First-principles data

| compound | system | theory | remark | segregation energy from a substitutional site in bulk IrAl (negative if bound) (most stable site) [eV] |
|---|---|---|---|---|
| Cl substituting for Al at the Σ3 (112)[1-10] symmetric tilt grain boundary in CsCl-type IrAl | one solute atom per 0.88 nm² | r2SCAN | not checked against measurements | -1.34 |